crystal	space group	theory	result
In$_3$AlAs$_4$	P$\bar{4}$3m	r2SCAN	Al rms vibrational amplitude per axis at 0 K 5.3 pm; Al rms vibrational amplitude per axis at room temperature 9.9 pm; As rms vibrational amplitude per axis at 0 K 4.2 pm; As rms vibrational amplitude per axis at room temperature 9.6 pm; In rms vibrational amplitude per axis at 0 K 4.1 pm; In rms vibrational amplitude per axis at room temperature 10.6 pm
perovskite yttrium scandate	-	r2SCAN	O rms vibrational amplitude per axis at 0 K 5.7 pm; O rms vibrational amplitude per axis at room temperature 8.3 pm; Sc rms vibrational amplitude per axis at 0 K 3.9 pm; Sc rms vibrational amplitude per axis at room temperature 6.2 pm; Y rms vibrational amplitude per axis at 0 K 3.7 pm; Y rms vibrational amplitude per axis at room temperature 7.2 pm
HZO	P$\bar{1}$	r2SCAN	O rms vibrational amplitude per axis at 0 K 5.3 pm; O rms vibrational amplitude per axis at room temperature 7.2 pm; Zr rms vibrational amplitude per axis at 0 K 3.1 pm; Zr rms vibrational amplitude per axis at room temperature 5.5 pm; Hf rms vibrational amplitude per axis at 0 K 2.7 pm; Hf rms vibrational amplitude per axis at room temperature 5.4 pm
MgZn$_2$Te$_3$	Cc	r2SCAN	Mg rms vibrational amplitude per axis at 0 K 6.2 pm; Mg rms vibrational amplitude per axis at room temperature 13.0 pm; Zn rms vibrational amplitude per axis at 0 K 5.1 pm; Zn rms vibrational amplitude per axis at room temperature 12.9 pm; Te rms vibrational amplitude per axis at 0 K 4.1 pm; Te rms vibrational amplitude per axis at room temperature 11.2 pm
Sc$_6$WO$_{12}$	R$\bar{3}$	r2SCAN	O rms vibrational amplitude per axis at 0 K 5.4 pm; O rms vibrational amplitude per axis at room temperature 7.8 pm; Sc rms vibrational amplitude per axis at 0 K 4.2 pm; Sc rms vibrational amplitude per axis at room temperature 7.1 pm; W rms vibrational amplitude per axis at 0 K 2.6 pm; W rms vibrational amplitude per axis at room temperature 5.5 pm
Hf$_7$TiO$_{16}$	P1	r2SCAN	O rms vibrational amplitude per axis at 0 K 5.2 pm; O rms vibrational amplitude per axis at room temperature 7.0 pm; Ti rms vibrational amplitude per axis at 0 K 4.0 pm; Ti rms vibrational amplitude per axis at room temperature 6.7 pm; Hf rms vibrational amplitude per axis at 0 K 2.7 pm; Hf rms vibrational amplitude per axis at room temperature 5.4 pm
SrCaZnAs2	Cmc21	r2SCAN	Ca rms vibrational amplitude per axis at 0 K 5.0 pm; Ca rms vibrational amplitude per axis at room temperature 9.6 pm; Zn rms vibrational amplitude per axis at 0 K 4.8 pm; Zn rms vibrational amplitude per axis at room temperature 10.5 pm; As rms vibrational amplitude per axis at 0 K 4.2 pm; As rms vibrational amplitude per axis at room temperature 9.1 pm
AgIn$_3$P$_2$Se$_2$	P$\bar{4}$m2	r2SCAN	P rms vibrational amplitude per axis at 0 K 5.0 pm; P rms vibrational amplitude per axis at room temperature 10.2 pm; Se rms vibrational amplitude per axis at 0 K 4.7 pm; Se rms vibrational amplitude per axis at room temperature 13.9 pm; Ag rms vibrational amplitude per axis at 0 K 5.9 pm; Ag rms vibrational amplitude per axis at room temperature 21.8 pm
IrSb$_2$	P2$_1$/c	r2SCAN	Sb rms vibrational amplitude per axis at 0 K 3.2 pm; Sb rms vibrational amplitude per axis at room temperature 6.4 pm; Ir rms vibrational amplitude per axis at 0 K 2.7 pm; Ir rms vibrational amplitude per axis at room temperature 5.7 pm
Mg$_6$GeO$_8$	Fm$\bar{3}$m	r2SCAN	O rms vibrational amplitude per axis at 0 K 5.0 pm; O rms vibrational amplitude per axis at room temperature 6.3 pm; Mg rms vibrational amplitude per axis at 0 K 4.8 pm; Mg rms vibrational amplitude per axis at room temperature 6.6 pm; Ge rms vibrational amplitude per axis at 0 K 3.2 pm; Ge rms vibrational amplitude per axis at room temperature 5.0 pm
MgCdTeSe	R3m	r2SCAN	Te rms vibrational amplitude per axis at 0 K 4.3 pm; Te rms vibrational amplitude per axis at room temperature 14.0 pm
Cu2Ga2TeS3	C2	r2SCAN	S rms vibrational amplitude per axis at 0 K 4.9 pm; S rms vibrational amplitude per axis at room temperature 9.1 pm; Cu rms vibrational amplitude per axis at 0 K 5.2 pm; Cu rms vibrational amplitude per axis at room temperature 12.1 pm; Ga rms vibrational amplitude per axis at 0 K 4.3 pm; Ga rms vibrational amplitude per axis at room temperature 9.4 pm